{"formula": "MgAu2Ga", "sg": "P63/mmc", "xc": "PBE", "D_calc [g cm⁻³]": 10.81, "E_hull (compound itself excluded from the hull) [meV/atom]": -10, "cohesive energy per atom [eV/atom]": 2.99, "DOS(E_F) [per eV per atom]": 0.23}
{"formula": "trigonal Mn₂Pt₃(CN)₆", "sg": "P3̄1m, trigonal", "xc": "r²SCAN", "calculated E_gap [eV]": 0.00}
{"formula": "orthorhombic CsAuBrCl₂", "sg": "Imm2, orthorhombic", "xc": "r²SCAN+rVV10", "total magnetic moment per atom [μB per atom]": 0.00}
{"formula": "monoclinic BiPdAuO₄", "sg": "C2/c, monoclinic", "xc": "PBE", "total magnetic moment per atom [μB per atom]": 0.00}